RPBE//rev-vdW-DF2 run on SiF2I2* → SiFI2* + F* on Co/Si-terminated CoSi2(110) (remark: not checked against measurements) finished: ΔEr (each adsorbed species calculated separately) = -0.58 eV
RPBE//r²SCAN+rVV10 run on clean Nb(110), reaction H2 → H* + H* (dissociative adsorption), 1.23 nm² cell (remark: not checked against measurements) finished: reaction energy from separated reactants to product = -1.44 eV, energy change from the separated reactants to the product, at the best site located = -1.56 eV
r²SCAN+rVV10 run on otherwise clean Al0.5Ga0.5N(10-10), reaction CH3* + H* → CH4(g) (recombinative desorption) at two bonded surface atoms (Ga-CH3 and N-H), 1.27 nm² cell (remark: not checked against measurements; one random arrangement of the alloy) finished: reaction energy including product desorption = 1.63 eV, reaction energy ΔE before by-product desorption, products adsorbed = 1.35 eV, desorption energy of the gaseous product = 0.28 eV
RPBE//rev-vdW-DF2 run on BH* → B* + H* on Ir(100) (remark: not checked against measurements) finished: ΔEr (each adsorbed species calculated separately) = -0.37 eV
rev-vdW-DF2 run on surface reaction Ni(CH2CHCH2)* + H* → Ni* + CH3CHCH2* on the Al-terminated NiAl(100) surface (remark: this method puts whole depositions too far uphill) finished: ΔEr (each adsorbed species calculated separately) = 0.28 eV
RPBE//r²SCAN+rVV10 run on clean m-WO3(001), etch step ClF3(g) → ClF (on 1 O) + 2 F (each on 1 W) (ClF3 breaking its Cl-F bond), 1.08 nm² cell (remark: not checked against measurements) finished: reaction energy relative to the separated reactants = -0.11 eV
RPBE//rev-vdW-DF2 run on surface reaction Al(CH2CHCH2)(CH3)_ads → Al(CH3)_ads + CH2CHCH2_ads on Ni2Al3(10-11), Al termination (remark: this method puts whole depositions too far uphill) finished: ΔEr (each adsorbed species calculated separately) = -0.80 eV
optB88-vdW//rev-vdW-DF2 run on reaction Mo(OH)Cl4* → MoCl4* + OH* on Mo/Si-terminated tetragonal MoSi2(110) (remark: this method puts whole depositions too far uphill) finished: ΔEr (each adsorbed species calculated separately) = -0.34 eV
r²SCAN+rVV10//rev-vdW-DF2 run on SiHN(C(CH3)(NCH(CH3)2))(CH(CH3)2)* → SiN(C(CH3)(NCH(CH3)2))(CH(CH3)2)* + H* on Ni/Si-terminated NiSi(010) (axes b < a < c) (remark: not checked against measurements; the surface itself rearranges) finished: ΔEr (each adsorbed species calculated separately) = -0.66 eV
RPBE//r²SCAN+rVV10 run on otherwise H-saturated Ge(110), reaction Br* + H* → HBr(g) (recombinative desorption) at two top atoms that face each other across a trough (Ge-Br and Ge-H), 1.36 nm² cell (remark: not checked against measurements) finished: reaction energy including product desorption = 1.89 eV, reaction energy ΔE before by-product desorption, products adsorbed = 1.93 eV, desorption energy of the gaseous product = -0.04 eV
rev-vdW-DF2 run on reaction cyclo[CCCH2CCHCHCHCH]* → CH2CCHCHCHCHCC* on Al/Cu-terminated θ-CuAl2(101) (remark: not checked against measurements) finished: ΔEr (each adsorbed species calculated separately) = 0.03 eV
RPBE//rev-vdW-DF2 run on cyclo[C(CH3)(SiI3)CHCHCHCH](ads) → cyclo[C(CH3)(SiI2)CHCHCHCH](ads) + I(ads) on Si-terminated HfSi(210) (axis convention b < c < a) (remark: not checked against measurements; an adsorbate has partly split) finished: ΔEr (each adsorbed species calculated separately) = -1.63 eV